{"compound": "RuRh₃Al₄", "space_group": "P4/mmm", "method": "GGA-PBEsol", "formation enthalpy [eV/atom]": -1.02}